Within rev-vdW-DF2, the reaction Rh(hfac)(CO)2* → Rh(CF3C(O)CC(CF3)O)(CO)2* + H* on Rh(211) precovered with 1.1 hfac per nm² (1.78 nm² cell, hfac: hexafluoroacetylacetonate) (remark: a lower path, on which other bonds change too, may exist) is found to have a C–H distance in the transition state, breaking bond of 1.52 Å, a rigid-slab imaginary frequency at the first-order saddle point, given as a positive number of 808 cm-1, a net charge on the adsorbate at the saddle point (Bader partitioning) of -0.81 e and a ZPE difference between transition state and initial state of -0.17 eV.
Within rev-vdW-DF2, the elementary step *CH3N(CH3)CH2C(CH3)O → *CH3N(CH3)CH2C(CH2)O + *H on the Ni/Si-terminated (010) facet of NiSi in the cell setting with b < a < c is found to have a C–H distance in the transition state, breaking bond of 1.71 Å, a rigid-slab imaginary frequency at the first-order saddle point, given as a positive number of 696 cm-1, a net charge on the adsorbate at the saddle point (Bader partitioning) of -1.50 e and a ZPE difference between transition state and initial state of -0.16 eV.
Within rev-vdW-DF2, the reaction Ru(tmm)(CO)3* → Ru(CH2C(CH)CH2)(CO)3* + H* on Ru(0001) precovered with 7.5 CO per nm² (1.59 nm² cell, tmm: trimethylenemethane) is found to have a C–H distance in the transition state, breaking bond of 1.64 Å, a rigid-slab imaginary frequency at the first-order saddle point, given as a positive number of 806 cm-1, a net charge on the adsorbate at the saddle point (Bader partitioning) of -0.72 e and a ZPE difference between transition state and initial state of -0.14 eV.
the Langmuir–Hinshelwood step cyclo[C(CH3)CH(O)CHCHCH](a) + O(a) → cyclo[C(CH3)CH(O)CHCCH](a) + OH(a) over Ir(100) was studied in rev-vdW-DF2 (remark: the barrier may be too low, as DFT didn't follow the whole path), where its C–H distance in the transition state, breaking bond equals 1.61 Å, its transition-state H–O distance for the bond being formed equals 1.07 Å, its rigid-slab imaginary frequency at the first-order saddle point, given as a positive number equals 202 cm-1, its net charge on the adsorbate at the saddle point (Bader partitioning) equals -1.12 e and its ZPE difference between transition state and initial state equals -0.12 eV.
the reaction Mo(CH2CHCH2)4* → Mo(CH2CHCH2)3(CH2CHCH)* + H* on Mo(110) precovered with 11.4 O per nm² (1.75 nm² cell) was studied in rev-vdW-DF2 (remark: the layer has a lower arrangement that the search missed; the layer rearranges into a higher form than its reference, and a lower one may exist; a lower path may have been missed), where its C–H distance in the transition state, breaking bond equals 1.68 Å, its rigid-slab imaginary frequency at the first-order saddle point, given as a positive number equals 1000 cm-1, its net charge on the adsorbate at the saddle point (Bader partitioning) equals -0.47 e and its ZPE difference between transition state and initial state equals -0.28 eV.